Simulation summary

formula  symmetry  system  functional  result
Bi1 Co1 Zr1  F$\bar{4}$3m  neutral Bi on the Zr site (Bi$_\text{Zr}$), simulation box of 48 atoms  DFT (PBE)  average nearest-neighbor outward relaxation at the defect site 0.040 angstrom; largest displacement magnitude among host-lattice atoms 0.065 angstrom
Ga4 N1 P3  P$\bar{4}$m2  neutral P interstitial (P$_\text{i}$), 32-atom simulation cell, with respect to the elemental phases  PET-OMat-S (machine-learned potential)  E$_{form}$ 1.24 eV
rock-salt TaC  Fm-3m  neutral Ta vacancy, 32-atom cell, C-rich  SevenNet-0 (machine-learned potential)  E$_{form}$ 1.79 eV
Al1 Mn2 Nb1  Fm$\bar{3}$m  -  DFT (PBE)  DOS within ~0.2 eV of E$_{F}$ 0.760 states/eV per atom; average band velocity magnitude at E$_{F}$ 2.288 10⁵ m/s; spin polarisation in the vicinity of the Fermi level -97.39 %; largest on-site spin moment 1.179 μB